Q: What does r2SCAN+rVV10 give for a surface Si atom (bonded to 3 Co and 2 Si, and to O of the adsorbate; level with the adsorbate-free surface's top heavy atom; one of 2 alike) beside intact adsorbed SO2 on clean CoSi2(111) surface with Si–Co–Si trilayer termination (θ = 0.91 nm⁻²)?
A: The shortest bond length Si-Co is 2.26 Å, the longest bond length Si-Co is 2.33 Å, the shortest bond length Si-Si is 2.56 Å, the longest bond length Si-Si is 2.59 Å and the bond length Si-O (to the adsorbate) is 1.75 Å.